{"formula": "actinium gallium oxide (AcGaO)", "sg": "I4₁/amd, No. 141", "xc": "r2SCAN+rVV10", "calculated E_gap [eV]": 0.00}
{"formula": "B2 ZrCu", "xc": "DFT-r2SCAN", "E_f [eV/atom]": -0.12}
{"formula": "Na₃NO₄", "sg": "Cm, No. 8", "xc": "DFT-r2SCAN", "remark": "without LO-TO splitting", "top zone-centre optical mode [cm^-1]": 960}
{"formula": "rubidium gold oxide (RbAuO₂)", "sg": "Cmcm, No. 63", "xc": "HSE06, of the electrons alone, at long wavelengths", "refractive index anisotropy (Δn)": 0.633, "optical index n": 1.769}
{"formula": "lithium thallium indium oxide (Li₂TlInO₄)", "sg": "I4̄m2, No. 119", "xc": "DFT-r2SCAN", "atomic volume [Å^3/atom]": 11.5}
{"formula": "PdGe₂Se₂S₂", "sg": "P2/m, No. 10", "xc": "r2SCAN, of the electrons alone", "refractive index anisotropy (Δn)": 0.686, "optical index n": 2.837}
{"formula": "Y(NH₂)₃", "sg": "R3c, No. 161", "xc": "DFT-HSE06", "calculated E_gap [eV]": 4.03}
{"formula": "titanium beryllium silicide (TiBeSi)", "sg": "P6₃/mmc, No. 194", "xc": "DFT-PBEsol", "logarithmically averaged phonon energy ħω_log [meV]": 31.3, "product λ⟨ω²⟩ of EPC constant and mean square phonon frequency [meV²]": 246}